First-principles data

r2SCAN meta-GGA gives orthorhombic AlRu4Sc3 (space group Pmmm) a stiffness coefficient c44 of 83.0 GPa, a stiffness coefficient c55 of 65.3 GPa and a stiffness coefficient c66 of 61.2 GPa.
r2SCAN meta-GGA gives monoclinic As2Ca2Fe2N (space group C2/m) a stiffness coefficient c44 of 37.3 GPa, a stiffness coefficient c55 of 45.1 GPa, a stiffness coefficient c66 of 37.9 GPa, a stiffness coefficient c15 of -3.5 GPa, a stiffness coefficient c25 of 15.2 GPa and a stiffness coefficient c35 of -8.5 GPa.
r2SCAN meta-GGA predicts that HfRuSi (space group P-62m) has a stiffness coefficient c11 of 371 GPa, a stiffness coefficient c12 of 129 GPa, a stiffness coefficient c13 of 156 GPa, a stiffness coefficient c33 of 303 GPa and a stiffness coefficient c44 of 135 GPa.
r2SCAN meta-GGA predicts that tetragonal P2PrRu2 (space group I4/mmm) has a stiffness coefficient c11 of 311 GPa, a stiffness coefficient c12 of 120 GPa, a stiffness coefficient c13 of 77.8 GPa, a stiffness coefficient c33 of 106 GPa, a stiffness coefficient c44 of 53.5 GPa and a stiffness coefficient c66 of 150 GPa.
r2SCAN+rVV10 gives orthorhombic BaGeSe4Zn (space group Ama2) a stiffness coefficient c11 of 49.9 GPa, a stiffness coefficient c12 of 19.6 GPa, a stiffness coefficient c13 of 17.5 GPa, a stiffness coefficient c22 of 50.9 GPa, a stiffness coefficient c23 of 19.0 GPa and a stiffness coefficient c33 of 75.9 GPa.
r2SCAN+rVV10 gives monoclinic Nb2S4Se2W (space group Cm) a stiffness coefficient c46 of 0.7 GPa.
r2SCAN+rVV10 predicts that C6H6MnO6S (space group Pnma) has a stiffness coefficient c44 of 15.9 GPa, a stiffness coefficient c55 of 11.2 GPa and a stiffness coefficient c66 of 5.0 GPa.
r2SCAN+rVV10 predicts that monoclinic C11H18O3S2 (space group C2) has a stiffness coefficient c11 of 21.5 GPa, a stiffness coefficient c12 of 6.2 GPa, a stiffness coefficient c13 of 7.5 GPa, a stiffness coefficient c22 of 24.2 GPa, a stiffness coefficient c23 of 5.4 GPa and a stiffness coefficient c33 of 18.0 GPa.
r2SCAN+rVV10 gives PtBr2 (space group R-3m) a stiffness coefficient c11 of 26.5 GPa, a stiffness coefficient c12 of 15.3 GPa, a stiffness coefficient c13 of 11.3 GPa, a stiffness coefficient c33 of 21.0 GPa, a stiffness coefficient c44 of 10.6 GPa and a stiffness coefficient c14 of 5.0 GPa.
r2SCAN meta-GGA gives MoPt2-type Pt2V a stiffness coefficient c11 of 469 GPa, a stiffness coefficient c12 of 151 GPa, a stiffness coefficient c13 of 98.9 GPa, a stiffness coefficient c22 of 352 GPa, a stiffness coefficient c23 of 225 GPa and a stiffness coefficient c33 of 391 GPa.
r2SCAN meta-GGA predicts that Ba4GaTaO8 (space group Cmmm) has a stiffness coefficient c11 of 192 GPa, a stiffness coefficient c12 of 79.7 GPa, a stiffness coefficient c13 of 38.6 GPa, a stiffness coefficient c22 of 188 GPa, a stiffness coefficient c23 of 76.8 GPa and a stiffness coefficient c33 of 193 GPa.
r2SCAN meta-GGA predicts that cubic CdCoLa4 (space group F-43m) has a stiffness coefficient c11 of 58.8 GPa, a stiffness coefficient c12 of 38.8 GPa and a stiffness coefficient c44 of 17.8 GPa.
r2SCAN+U gives CaMn4O8 (space group C2/m) a stiffness coefficient c46 of 3.1 GPa.
r2SCAN meta-GGA predicts that monoclinic Al2S5Zn2 (space group P21) has a stiffness coefficient c11 of 91.8 GPa, a stiffness coefficient c12 of 18.8 GPa, a stiffness coefficient c13 of 29.4 GPa, a stiffness coefficient c22 of 108 GPa, a stiffness coefficient c23 of 17.6 GPa and a stiffness coefficient c33 of 91.6 GPa.
r2SCAN meta-GGA gives monoclinic AlLa2MnS6 (space group P21/c) a stiffness coefficient c11 of 94.2 GPa, a stiffness coefficient c12 of 48.9 GPa, a stiffness coefficient c13 of 58.8 GPa, a stiffness coefficient c22 of 92.7 GPa, a stiffness coefficient c23 of 53.0 GPa and a stiffness coefficient c33 of 143 GPa.
r2SCAN+rVV10 predicts that monoclinic S6SbTi2 (space group C2/m) has a stiffness coefficient c11 of 47.0 GPa, a stiffness coefficient c12 of 21.8 GPa, a stiffness coefficient c13 of 40.5 GPa, a stiffness coefficient c22 of 142 GPa, a stiffness coefficient c23 of 21.7 GPa and a stiffness coefficient c33 of 65.3 GPa.
r2SCAN meta-GGA gives orthorhombic Al5Ru6Ta (space group Cmmm) a stiffness coefficient c11 of 396 GPa, a stiffness coefficient c12 of 141 GPa, a stiffness coefficient c13 of 158 GPa, a stiffness coefficient c22 of 398 GPa, a stiffness coefficient c23 of 157 GPa and a stiffness coefficient c33 of 385 GPa.
r2SCAN meta-GGA predicts that orthorhombic B4MoRu2 (space group Immm) has a stiffness coefficient c44 of 137 GPa, a stiffness coefficient c55 of 206 GPa and a stiffness coefficient c66 of 170 GPa.
r2SCAN meta-GGA predicts that cubic InNb6V (space group Pm-3) has a stiffness coefficient c11 of 278 GPa, a stiffness coefficient c12 of 110 GPa and a stiffness coefficient c44 of 57.4 GPa.
r2SCAN meta-GGA predicts that orthorhombic MnP2V (space group Pmc21) has a stiffness coefficient c11 of 149 GPa, a stiffness coefficient c12 of 25.2 GPa, a stiffness coefficient c13 of 10.9 GPa, a stiffness coefficient c22 of 188 GPa, a stiffness coefficient c23 of 61.1 GPa and a stiffness coefficient c33 of 145 GPa.
r2SCAN+rVV10 gives monoclinic C12H12CoO6 (space group P21/c) a stiffness coefficient c46 of -6.7 GPa.
r2SCAN meta-GGA gives MnIr4Ga3 (space group I4/mmm) a stiffness coefficient c11 of 386 GPa, a stiffness coefficient c12 of 155 GPa, a stiffness coefficient c13 of 186 GPa, a stiffness coefficient c33 of 345 GPa, a stiffness coefficient c44 of 115 GPa and a stiffness coefficient c66 of 79.6 GPa.
r2SCAN meta-GGA gives rhombohedral Ag4P10Sn (space group R3m) a stiffness coefficient c11 of 125 GPa, a stiffness coefficient c12 of 42.9 GPa, a stiffness coefficient c13 of 31.1 GPa, a stiffness coefficient c33 of 144 GPa, a stiffness coefficient c44 of 32.0 GPa and a stiffness coefficient c14 of 13.1 GPa.
r2SCAN+rVV10 predicts that monoclinic PdTe4V (space group Cm) has a stiffness coefficient c44 of 16.5 GPa, a stiffness coefficient c55 of 9.4 GPa, a stiffness coefficient c66 of 25.2 GPa, a stiffness coefficient c15 of -4.4 GPa, a stiffness coefficient c25 of -3.3 GPa and a stiffness coefficient c35 of -14.0 GPa.